Calculated properties

According to MACE-MPA-0 (machine-learned potential), HfTi2TaSi4 (hafnium titanium tantalum silicide) (Pmmm) has a lowest optical phonon at the zone centre (negative if imaginary) of -81.97 cm⁻¹.